First-principles data

Within r²SCAN, the (111) facet of PtCu3 [#221] is found to have a γ_surf of 1.61 J m-2.
gugiaite (Ca2BeSi2O7) was studied in r²SCAN, where its maximum thickness-shear mode (TSM) coupling k² equals 6.0 %, its largest transverse piezoelectric stress coefficient e31,f of a film clamped in plane equals 0.59 C/m² and its maximum piezoelectric energy-harvesting FOM (e31,f)²/(ε_0ε_r) equals 4.6 GPa.